Calculated properties

BEEF-vdW + harmonic transition-state theory on rescaled rev-vdW-DF2 geometries and vibrations predicts that N in-diffusion at Si-terminated ZrSi₂(021) (axes c < a < b, 1.6 N atoms/nm², from its most stable site on the surface to that up to 2.58 Å deep) (remark: not checked against measurements) has a log₁₀[k(200 °C)/s⁻¹] of -2.0, a log₁₀[k(300 °C)/s⁻¹] of 0.6 and a log₁₀[k(400 °C)/s⁻¹] of 2.4.
r2SCAN gives titanium substituting for hafnium neighboring a hydrogen interstitial (Ti_Hf–Hᵢ) in HfZrO₄ (hafnium zirconium oxide) (Pc, no. 7) (atomically ordered alloy, global-minimum geometry for each charge state q) (remark: not checked against measurements) a (0/-2) thermodynamic transition level above the valence band edge of 3.44 eV, a pressure coefficient of the (0/-2) transition level relative to the valence band maximum of 10 meV/GPa and a pressure coefficient of the (0/-2) transition level relative to the conduction band, as depth below the CBM of 3 meV/GPa.
ωB97M-V//ωB97X-D3(BJ) predicts that gaseous iPr (name: isopropyl radical) (remark: not checked against measurements; more diffuse functions might bind the anion more; the ion is at best metastable) has a vertical detachment energy (VDE) of the anion of 0.15 eV.
PBE0-D3(BJ) predicts that the gas-phase reaction WCp2H2 + H2O → WCp2H(OH) + H2 (remark: not checked against measurements) has a ΔH_298K for the reaction of 39.1 kJ mol⁻¹ and an entropy change of the reaction at 298 K and 1 bar of -30 J/(mol K).
ωB97M-V/SMD//B3LYP-D4 predicts that the first intermediate of Si-N bond cleavage by OH⁻ in the silicon nitride cluster model Si(OH)₃-NH₂ in aqueous solution (1 further explicit water, etchant at 1 mol/L, associative path; at this point: adduct) has a bond order (Wiberg) of the Si–N linkage to the departing fragment of 0.69, an intrinsic atomic orbital (IAO) charge on the Si center of 1.83 e and an IAO atomic charge on the departing N atom of -1.02 e.
binary-encounter-Bethe (BEB) theory on Hartree-Fock orbitals with an ωB97M-V threshold predicts that gaseous Ru(Me-amd)2(CO)2 (name: dicarbonylbis(N,N'-dimethylacetamidinato)ruthenium) (remark: not checked against measurements; Hartree-Fock's electronic state may differ from DFT's) has a peak total electron-impact ionisation cross-section of 38.6 Å² and an electron ionization (EI) cross-section peak energy of 80 eV.
r2SCAN gives an O atom (bonded to 2 In and 1 Ga; to 2 In, 1 Ga and 1 Zn without the defect; 3.48 Å from the defect) at an O vacancy (charge +2; the missing O was bonded to 1 In, 1 Ga and 2 Zn; nearest metals Zn at 2.0 Å, Zn at 2.3 Å, In at 2.6 Å, Ga at 2.6 Å and In at 3.3 Å) in amorphous InGaZnO_x (In/Ga/Zn molar ratio 3/1/2) (remark: not checked against measurements; a learned potential made the glass; without the cell's charged background, about 0.2 eV higher per unit of positive charge; with the core hole its sign may differ) an initial-state O 1s core-level shift (CLS) from the mean O binding energy in the defect-free film of 0.07 eV and a defect-induced initial-state shift in the O 1s binding energy of the same atom of -0.39 eV.
ωB97X-D3(BJ) gives gaseous GeHMeCl2⁻ (doublet, anion of: dichloro(methyl)germane) a Hirshfeld charge q(Ge) of 0.14 e, a Hirshfeld partial charge on the terminal hydrogen bound to the central germanium of -0.10 e, a Hirshfeld charge on the CH₃ ligand of -0.18 e, a Hirshfeld charge q(Cl) per atom of -0.43 e, a spin population (Hirshfeld) of the germanium atom of 0.58 and a spin population (Hirshfeld) of the terminal hydrogen attached to the central germanium of 0.05.
r²SCAN-D4//ωB97X-D3(BJ) predicts that the gas-phase dissociative electron attachment e⁻ + CF3CF2CH3 → CH3CF2CF2⁻ (as loosely held pieces) + F (parent molecule: 1,1,1,2,2-pentafluoropropane) (remark: not checked against measurements) has a thermodynamic threshold energy at 0 K of 3.89 eV.
rev-vdW-DF2 predicts that the reaction ZnF* → Zn* + F* on Mo(110) (remark: this method puts whole depositions too far uphill) has a reaction energy with each species adsorbed separately of -0.32 eV.
r²SCAN+rVV10 gives a Si atom (bonded to N and 3 C) of intact adsorbed SiMe3(NMe2) on clean C54-TiSi₂(001) (adsorbate coverage of 0.64 per nm²) (remark: the thin slab distorts; the surface is metastable, as it has a lower form; a bond of the surface opens) a silicon–nitrogen bond length of 1.83 Å, a d_min(Si–C) of 1.86 Å, a longest Si–C bond length of 1.88 Å and a height above the topmost non-hydrogen atom of the adsorbate-free surface of 3.5 Å.
HSE06 gives a vacancy of Ge in diamond-cubic Ge (Fd-3m) (at the measured lattice, charge -3, spin 1/2, about C1 symmetry, nucleus: Ge with 4 Ge at 2.46 to 2.53 Å, 2.53 Å from the atom with the most spin) (remark: probably depends on the cell's size; sensitive to the k-mesh; rough, as it's sensitive to the k-mesh; the isotropic part lacks core polarization) an isotropic ⁷³Ge hyperfine constant of -22.6 MHz and a ⁷³Ge axial hyperfine parameter b (defined by A∥ = a + 2b) of -3.27 MHz.